Computed values

At the r²SCAN level, the (0001) face of BiPd6Mn (R-3m, rhombohedral) shows an adsorption energy of whole H2S in r2SCAN of -0.44 eV. According to r²SCAN, the (20-1) face of Cd4Pd5Mn (P2/m, monoclinic) has an adsorption energy of whole H2S in r2SCAN of -0.42 eV.